Compound & Case & Method & Distance from the B centre to the nearest ligand C atom [Å] & Longest B(center)–C(ligand) distance [Å] & C-B-C bond angle (min.) [degrees] & Largest C–B–C bond angle [degrees] \\
\hline
gaseous BMe2(tBu)⁺ & doublet, cation of: (tert-butyl)dimethylborane & ωB97X-D3(BJ) & 1.531 & 1.978 & 111 & 137 \\